{"compound": "Ba3NiRu2O9", "space_group": "P6_3/mmc, hexagonal", "method": "r2SCAN+U", "remark": "without LO-TO splitting", "maximum zone-center phonon frequency (no LO-TO splitting) [cm⁻¹]": 749}
{"compound": "SrZnSbF", "space_group": "P4/nmm, tetragonal", "method": "r2SCAN", "r.m.s. amplitude of thermal vibration of Sr along the c-axis at T = 298 K [Å]": 0.129, "Sr RMS displacement ⊥ c at 298 K [Å]": 0.105, "r.m.s. amplitude of thermal vibration of Zn along the c-axis at T = 298 K [Å]": 0.144, "Zn RMS displacement ⊥ c at 298 K [Å]": 0.126, "r.m.s. amplitude of thermal vibration of Sb along the c-axis at T = 298 K [Å]": 0.120, "Sb RMS displacement ⊥ c at 298 K [Å]": 0.110}
{"compound": "CaCu3Co4O12", "space_group": "Im-3, cubic", "method": "r2SCAN+U", "averaged Ca self-IFC [N/m]": 102, "averaged Cu self-IFC [N/m]": 381, "averaged Co self-IFC [N/m]": 412, "averaged O self-IFC [N/m]": 251}
{"compound": "PbMnO(BO3)", "space_group": "Pnma, orthorhombic", "method": "r2SCAN+U", "rms displacement u_rms of Pb along [100] at T = 298 K [Å]": 0.105, "r.m.s. amplitude of vibration of lead parallel to the b axis at 298 K [Å]": 0.107, "r.m.s. amplitude of thermal vibration of Pb along the c-axis at T = 298 K [Å]": 0.081, "rms displacement u_rms of Mn along [100] at T = 298 K [Å]": 0.090, "r.m.s. amplitude of vibration of manganese parallel to the b axis at 298 K [Å]": 0.065, "r.m.s. amplitude of thermal vibration of Mn along the c-axis at T = 298 K [Å]": 0.074}